DFT results

formula & case & functional & remark & result \\
\hline
isolated Ga⁰–Ba⁰ atom pair & pair potential normalized to the Coulomb repulsion of the bare nuclei, lowest electronic state obtained & scalar-relativistic r2SCAN & not checked against measurements & screening function (1.3 Å apart) 0.00300; screening function (1.4 Å apart) 0.00222; screening function (1.5 Å apart) 0.00164; screening function (1.6 Å apart) 0.00120; screening function (1.8 Å apart) 0.000623; screening function (2 Å apart) 0.000297 \\
rutile-structured TiO2 with 2 yttrium substituted for titanium and 1 missing oxygen atom per 8 formula units & most energetically favorable configuration examined, (101) film epitaxially constrained to the RuO2 lattice, symmetry P1, ideal rutile parent-cell axes & r2SCAN+rVV10 & this method missed its lab check; the rutile cell is partly reconstructed; the cell is polar, so this may be a frozen ferroelectric's response; r2SCAN+rVV10 missed a lab check of how strain shifts anatase's soft mode; undoped rutile TiO2 comes out much too soft & soft-mode frequency along a 89 cm-1; soft-mode frequency along b 89 cm-1; soft-mode frequency along c 89 cm-1; soft-mode share of the ionic permittivity along a 0.17; soft-mode share of the ionic permittivity along b 0.10; soft-mode share of the ionic permittivity along c 0.32 \\
amorphous MoO3 with 4.1 OH per nm² (a model of molybdenum's native oxide) & reaction [C2H5O]* + Hf(NMe2)4 → NMe2* + [C2H5O]Hf(NMe2)3 (Hf(NMe2)4 = tetrakis(dimethylamido)hafnium) at a full inhibitor layer of ethanol (bound by EtOH + OH* → C2H5O* + H2O; 3.4 per nm²), 1.46 nm² cell & HSE06-D3(BJ)//r2SCAN+rVV10 & not checked against measurements; one patch of a glass that a learned potential made & reaction energy (from the separated reactants to the adsorbed products) -2.20 eV; reaction energy (from the separated reactants to the separated products) -0.69 eV \\
amorphous InGaZnO4 with a low mass density of 5.24 g cm⁻³ & In atom (bonded to 6 O at 2.08 to 2.63 Å), defect-free, melt-quenched sample 7 & LAK on r2SCAN geometries & such values missed their lab check, which had only other elements; a learned potential made the glass & quadrupole coupling C_Q of ¹¹⁵In 199 MHz \\